Relaxed structures from a DFT study of SiH2Cl2 adsorbed on a free monolayer of MoSe2

They can include metastable forms and reference structures, such as a clean host or a free molecule. Learned potentials proposed many of the starting structures, and made any amorphous part.

A slab (Cl2H2Mo16Se32Si), relaxed in r2SCAN+rVV10 with the first atom held:
53
Lattice="13.2216 0 0 -6.6108 11.4502 0 0 0 24" pbc="T T F"
Se 1.653 0.954 5
Se 4.959 0.954 4.999
Se 8.265 0.954 5
Se 11.57 0.954 5.001
Se 0.002 3.816 5.002
Se 3.305 3.817 5
Se 6.612 3.817 4.996
Se 9.919 3.815 4.999
Se -1.65 6.678 4.999
Se 1.653 6.678 5.001
Se 4.958 6.68 4.999
Se 8.264 6.679 4.996
Se -3.305 9.541 4.996
Se 0.001 9.541 5
Se 3.305 9.542 5.002
Se 6.61 9.542 4.999
Mo 0.001 1.908 6.658
Mo 3.305 1.908 6.655
Mo 6.613 1.91 6.655
Mo 9.916 1.908 6.657
Mo -1.651 4.77 6.657
Mo 1.654 4.77 6.658
Mo 4.96 4.771 6.654
Mo 8.265 4.771 6.652
Mo -3.305 7.632 6.653
Mo 0.001 7.633 6.657
Mo 3.306 7.633 6.657
Mo 6.612 7.633 6.655
Mo -4.957 10.495 6.654
Mo -1.653 10.493 6.655
Mo 1.652 10.496 6.658
Mo 4.959 10.496 6.657
Se 1.655 0.951 8.314
Se 4.96 0.953 8.304
Se 8.263 0.955 8.316
Se 11.569 0.954 8.314
Se 0.001 3.816 8.314
Se 3.309 3.816 8.314
Se 6.614 3.82 8.309
Se 9.916 3.817 8.312
Se -1.653 6.68 8.312
Se 1.653 6.679 8.314
Se 4.96 6.678 8.312
Se 8.265 6.678 8.31
Se -3.306 9.538 8.309
Se -0.001 9.542 8.315
Se 3.305 9.542 8.314
Se 6.613 9.541 8.312
H 3.473 1.776 11.043
Cl 6.262 2.14 11.672
Cl -1.977 10.665 11.67
Si 4.462 1.226 11.988
H 4.08 1.438 13.394

A slab (Cl2H2Mo16Se32Si), relaxed in r2SCAN+rVV10 with the first atom held:
53
Lattice="13.2216 0 0 -6.6108 11.4502 0 0 0 24" pbc="T T F"
Se 1.653 0.954 5
Se 4.96 0.954 5.002
Se 8.264 0.954 5.003
Se 11.57 0.954 5.002
Se 0.001 3.817 5.002
Se 3.306 3.818 5.001
Se 6.613 3.817 5.002
Se 9.917 3.817 5.002
Se -1.652 6.679 5.002
Se 1.654 6.679 5.002
Se 4.96 6.68 5.002
Se 8.265 6.679 5.003
Se -3.304 9.541 5.002
Se 0.001 9.542 5.003
Se 3.306 9.542 5.002
Se 6.612 9.541 5.001
Mo 0.001 1.909 6.658
Mo 3.307 1.908 6.656
Mo 6.612 1.909 6.659
Mo 9.917 1.909 6.658
Mo -1.651 4.771 6.658
Mo 1.653 4.771 6.659
Mo 4.96 4.771 6.657
Mo 8.265 4.771 6.659
Mo -3.304 7.633 6.659
Mo 0.001 7.633 6.658
Mo 3.306 7.633 6.658
Mo 6.612 7.633 6.659
Mo -4.957 10.495 6.657
Mo -1.652 10.496 6.659
Mo 1.654 10.496 6.659
Mo 4.959 10.496 6.658
Se 1.655 0.953 8.312
Se 4.957 0.955 8.315
Se 8.265 0.954 8.315
Se 11.569 0.954 8.315
Se 0.001 3.817 8.314
Se 3.308 3.816 8.312
Se 6.612 3.817 8.315
Se 9.918 3.816 8.316
Se -1.651 6.678 8.316
Se 1.654 6.68 8.315
Se 4.959 6.679 8.315
Se 8.264 6.679 8.316
Se -3.305 9.542 8.315
Se 0.001 9.541 8.315
Se 3.307 9.542 8.315
Se 6.612 9.543 8.315
H 2.858 2.166 11.141
Cl 0.048 1.857 11.666
Cl 1.72 4.754 11.666
Si 1.846 2.75 12.04
H 2.171 2.563 13.464

A slab (Cl2H2Mo16Se32Si), relaxed in r2SCAN+rVV10 with the first atom held:
53
Lattice="13.2216 0 0 -6.6108 11.4502 0 0 0 24" pbc="T T F"
Se 1.653 0.954 5
Se 4.959 0.955 5.001
Se 8.264 0.955 5.002
Se 11.569 0.955 5.001
Se 0 3.817 5.001
Se 3.306 3.817 5
Se 6.612 3.817 5.001
Se 9.918 3.817 5.002
Se -1.652 6.679 5.002
Se 1.653 6.681 5
Se 4.959 6.68 4.998
Se 8.265 6.679 5.001
Se -3.303 9.541 5.001
Se 0 9.543 5.002
Se 3.305 9.544 5
Se 6.61 9.542 4.999
Mo 0.001 1.909 6.657
Mo 3.305 1.907 6.657
Mo 6.61 1.909 6.658
Mo 9.917 1.909 6.659
Mo -1.651 4.771 6.659
Mo 1.653 4.772 6.656
Mo 4.961 4.773 6.656
Mo 8.264 4.771 6.657
Mo -3.305 7.634 6.658
Mo 0 7.635 6.657
Mo 3.307 7.635 6.655
Mo 6.611 7.634 6.655
Mo -4.958 10.495 6.654
Mo -1.652 10.498 6.658
Mo 1.653 10.497 6.658
Mo 4.959 10.497 6.657
Se 1.652 0.95 8.311
Se 4.957 0.956 8.317
Se 8.263 0.955 8.315
Se 11.57 0.954 8.314
Se 0.003 3.817 8.316
Se 3.307 3.817 8.306
Se 6.612 3.818 8.314
Se 9.917 3.818 8.315
Se -1.652 6.68 8.315
Se 1.655 6.682 8.312
Se 4.959 6.681 8.313
Se 8.263 6.68 8.314
Se -3.306 9.543 8.314
Se 0 9.543 8.315
Se 3.307 9.542 8.313
Se 6.612 9.542 8.312
H 2.002 5.03 11.051
Cl 2.526 2.275 11.695
Cl 4.8 4.731 11.661
Si 2.839 4.27 11.997
H 2.528 4.578 13.404

A slab (Cl2H2Mo16Se32Si), relaxed in r2SCAN+rVV10 with the first atom held:
53
Lattice="13.2216 0 0 -6.6108 11.4502 0 0 0 24" pbc="T T F"
Se 1.653 0.954 5
Se 4.957 0.953 4.998
Se 8.264 0.953 4.997
Se 11.57 0.953 4.999
Se 0.001 3.816 5
Se 3.306 3.817 5
Se 6.611 3.816 4.999
Se 9.918 3.816 4.999
Se -1.653 6.679 5
Se 1.651 6.678 4.999
Se 4.958 6.679 4.997
Se 8.263 6.678 5
Se -3.306 9.54 5
Se 0 9.541 4.999
Se 3.305 9.542 4.998
Se 6.611 9.541 5
Mo 0 1.908 6.656
Mo 3.306 1.908 6.656
Mo 6.611 1.905 6.654
Mo 9.916 1.907 6.654
Mo -1.651 4.77 6.656
Mo 1.654 4.77 6.657
Mo 4.957 4.772 6.655
Mo 8.265 4.77 6.655
Mo -3.306 7.632 6.657
Mo 0 7.633 6.656
Mo 3.304 7.634 6.653
Mo 6.61 7.632 6.656
Mo -4.958 10.495 6.657
Mo -1.653 10.495 6.654
Mo 1.653 10.496 6.655
Mo 4.958 10.495 6.656
Se 1.654 0.954 8.313
Se 4.957 0.952 8.311
Se 8.264 0.954 8.313
Se 11.568 0.953 8.312
Se 0.001 3.816 8.313
Se 3.308 3.817 8.316
Se 6.61 3.814 8.305
Se 9.918 3.814 8.31
Se -1.652 6.678 8.313
Se 1.653 6.679 8.312
Se 4.955 6.682 8.309
Se 8.262 6.677 8.315
Se -3.305 9.541 8.313
Se 0 9.542 8.312
Se 3.305 9.541 8.311
Se 6.611 9.541 8.313
H 8.31 4.139 11.078
Cl 6.463 2.015 11.683
Cl 5.741 5.282 11.702
Si 7.202 3.89 12.019
H 7.623 3.975 13.428
